DFT results

With r2SCAN+rVV10, we obtain for Ba6N3ClF2 (P-3m1) an effective mass of electrons in the (001) plane of 0.58 m_0 and an electron effective mass me* along the c direction of 0.84 m_0.